α-cristobalite SiO2(101) surface with 2.4 OSi(CH3)3 and 2.4 OH groups per nm², surface Si atom (bonded to O and 2 C, and to C of the adsorbate; 1.4 Å below the adsorbate-free surface's top heavy atom) beside reacted hexafluorobutadiene (turned into C5H3F6 (with CH3 from the slab, on Si)), at a coverage of 0.61/nm² | r²SCAN+rVV10 (remark: one of several forms of this termination; other products may be lower) | Si-O bond distance: 1.66 angstrom | Si-C bond distance: 1.85 angstrom | surface–adsorbate Si–C bond length: 1.97 angstrom
bare Si(100), with buckled dimers (p(2×2)), Si atom (bonded to O and 3 C) of intact adsorbed SiMe3(OMe), coverage 0.85 per nm² | r²SCAN+rVV10 (remark: at best metastable, as a reacted form is lower) | Si-O bond distance: 1.76 angstrom | Si-C bond length (min): 1.85 angstrom | longest Si–C bond length: 1.86 angstrom | z coordinate relative to the highest non-hydrogen atom of the slab without adsorbate: 2.9 angstrom